the aqueous equilibrium [Sb(OH)4]⁻ + HF ⇌ [SbF(OH)3]⁻ + H2O | r2SCAN-D4/SMD//B3LYP-D4 with 12 explicit outer waters (remark: not checked against measurements, and ωB97M-V/SMD's mean absolute error on binding constants is 1.8 log units) | base-10 logarithm of the equilibrium constant at 25 °C: 7.6
the aqueous equilibrium [NbO(OH)4(H2O)]⁻ + C2H4O2 ⇌ [NbO(C2H3O2)(OH)3(H2O)]⁻ + H2O, ligand, in any protonation state: acetate | ωB97M-V/SMD//B3LYP-D4 with 12 explicit outer waters (remark: not checked against measurements, and ωB97M-V/SMD's mean absolute error on binding constants is 1.8 log units) | base-10 logarithm of the equilibrium constant at 25 °C: 4.5 | ΔG° of reaction at 25 °C: -25.5 kJ/mol
reaction [SiF2(OH)3]⁻ + HF ⇌ [SiF3(OH)2]⁻ + H2O in aqueous solution | PBE0-D3(BJ)/SMD//B3LYP-D4 with 12 explicit outer waters (remark: not checked against measurements, and ωB97M-V/SMD's mean absolute error on binding constants is 1.8 log units) | base-10 logarithm of the equilibrium constant at 25 °C: 4.5
SbCl2(OH)2- + Cl- + H+ = SbCl3(OH)- + H2O (aqueous) | ωB97M-V/SMD//B3LYP-D4 with 12 explicit outer waters (remark: not checked against measurements, and ωB97M-V/SMD's mean absolute error on binding constants is 1.8 log units) | base-10 logarithm of the equilibrium constant at 25 °C: 0.9 | ΔG° of reaction at 25 °C: -5.2 kJ/mol
formation of [SbCl(OH)2] and H2O from [Sb(OH)3], Cl⁻ and H⁺ in aqueous solution | PBE0-D3(BJ)/SMD//B3LYP-D4 with no outer waters and a literature proton hydration energy (remark: not checked against measurements, and ωB97M-V/SMD's mean absolute error on binding constants is 8.1 log units) | base-10 logarithm of the equilibrium constant at 25 °C: 9.6
reaction [AsO2(HO2)(OH)]⁻ + H2O2 ⇌ [AsO2(HO2)2]⁻ + H2O in aqueous solution, ligand, in any protonation state: peroxide | ωB97M-V/SMD//B3LYP-D4 with no outer waters (remark: not checked against measurements, and ωB97M-V/SMD's mean absolute error on binding constants is 8.1 log units) | base-10 logarithm of the equilibrium constant at 25 °C: -3.6 | ΔG° of reaction at 25 °C: 20.3 kJ/mol
the aqueous equilibrium [WO2(OH)2(H2O)2] + C3H6O3 ⇌ [WO(C3H4O3)(OH)2(H2O)] + 2 H2O, ligand, in any protonation state: L-lactate | ωB97M-V/SMD//B3LYP-D4 with 12 explicit outer waters (remark: not checked against measurements, and ωB97M-V/SMD's mean absolute error on binding constants is 1.8 log units) | base-10 logarithm of the equilibrium constant at 25 °C: 2.5 | ΔG° of reaction at 25 °C: -14.1 kJ/mol
reaction [HfCl3(OH)3]²⁻ + Cl⁻ + H⁺ ⇌ [HfCl4(OH)2]²⁻ + H2O in aqueous solution | ωB97M-V/SMD//B3LYP-D4 with 12 explicit outer waters (remark: not checked against measurements, and ωB97M-V/SMD's mean absolute error on binding constants is 1.8 log units) | base-10 logarithm of the equilibrium constant at 25 °C: 1.3 | ΔG° of reaction at 25 °C: -7.3 kJ/mol